DFT-PBEsol run on Sc2Pd2AgAu [Amm2, No. 38] finished: calculated band-gap energy = 0.00 eV
DFT (LDA) run on ordered Rb0.5Cs0.5InSe2 [P-6m2, No. 187] finished: calculated band-gap energy = 0.83 eV
PET-OMat-S (machine-learned potential) run on TiFeNiAl [F-43m, No. 216] finished: G_H = 58.19 GPa, E_VRH = 156.4 GPa, second-order elastic constant C11 = 199.2 GPa, second-order elastic constant C12 = 150.9 GPa, second-order elastic constant C44 = 103.3 GPa, ν (Hill average) = 0.344
vdW-DF-cx run on Sr2AgAuCu2Si4 [C222, No. 21] finished: formation energy from the elements = -0.41 eV per atom
DFT-PBEsol run on TiGa [Pnma, No. 62] finished: E − E(P4/mmm) = 48.47 meV per atom
MACE-MPA-0 (machine-learned potential) run on SrRu2S4O2 [C2, No. 5], -1% (001) biaxial strain (remark: doubtful: it relaxed to a cell whose proportions differ from the given one's by over 8%) finished: volume = 19.1 Å³ per atom
DFT-PBEsol run on RbTlGe2Cl6 [R3, No. 146] finished: static k value = 17.4
PBEsol+SOC run on MgCd2STe2 [P3m1, No. 156] finished: volume = 30.2 Å³ per atom
SevenNet-l3i5+D3(BJ) (machine-learned potential) run on LiAg3ZrSe4 [P-43m, No. 215] finished: G_H = 10.80 GPa, E_VRH = 29.28 GPa, second-order elastic constant C11 = 52.95 GPa, second-order elastic constant C12 = 23.92 GPa, second-order elastic constant C44 = 8.85 GPa, ν (Hill average) = 0.355
DFT-PBEsol run on ordered In0.25Ga0.75P0.25Sb0.75 [R3m, No. 160] finished: calculated band-gap energy = 0.00 eV
HSE12s run on Pb2SnS3 [Immm], +0.5% biaxial strain in the (010) plane finished: calculated smallest direct gap = 0.302 eV, total energy per atom referenced to zero strain = 0.609 meV per atom, average of the two in-plane principal stresses (tension taken as positive) = 0.743 GPa
PET-MAD-S 1.6 (machine-learned potential) run on ordered Sc0.4In0.2Al0.2Ga0.2N [Cm, No. 8] finished: polycrystalline shear wave velocity = 4.526 km s⁻¹, Debye temperature from elastic constants = 682.2 K
optB88-vdW run on YHS2 [Pmn21, No. 31] finished: harmonic mean of the directional hole effective masses = 0.717 mₑ
optB88-vdW run on KGeO6I [P312] finished: volume = 15.4 Å³ per atom
PET-OMat-S (machine-learned potential) run on CdZn6S7 [R3m] finished: formation energy from the elements = -0.78 eV per atom
RS-DDH run on Cs3NaMoWO8 [P3m1], +1% biaxial strain in the (0001) plane finished: calculated smallest direct gap = 7.997 eV
DFT (LDA) run on MoN2 [P63/mmc] finished: volume = 9.2 Å³ per atom
EV93 run on NaIBr2 [C2/m, No. 12] finished: average ε_∞ = 3.525, orientationally averaged refractive index in the long-wavelength limit = 1.877
DFT-r2SCAN run on Ta3Ag [Cmmm] finished: volume = 17.7 Å³ per atom
PET-OMat-S (machine-learned potential) run on Sc2TiZnN [P4/mmm] finished: second-order elastic constant C44 = 80.55 GPa, ν (Hill average) = 0.212, longitudinal sound speed in the polycrystalline material = 7.131 km s⁻¹, polycrystalline shear wave velocity = 4.312 km s⁻¹, Debye temperature from elastic constants = 563.7 K
TASK run on FePd2Pt [P4/mmm, No. 123] finished: magnetization M = 1.16 Bohr magnetons per atom
PET-OMAD-S (machine-learned potential) run on TlCu3S2 [P-3m1] finished: lowest optical phonon frequency at Γ (imaginary shown as negative) = 37.35 1/cm
DFT-PBEsol run on ordered CaS0.8Se0.2 [I4/mmm, No. 139] finished: second-order elastic constant C33 = 134.0 GPa, second-order elastic constant C44 = 32.11 GPa, ν (Hill average) = 0.224, longitudinal sound speed in the polycrystalline material = 6.192 km s⁻¹, polycrystalline shear wave velocity = 3.695 km s⁻¹, Debye temperature from elastic constants = 428.1 K
DFT-r2SCAN run on ordered In0.5Ga0.5P0.25Sb0.75 [Cm, No. 8], at 4.5 gigapascals finished: cell parameter a = 14.14 Å, b lattice parameter = 4.267 Å, lattice parameter c = 7.392 Å, D_calc = 5.787 g cm⁻³, average nearest-neighbour interatomic distance = 2.507 Å, minimum first-shell distance around Ga = 2.322 Å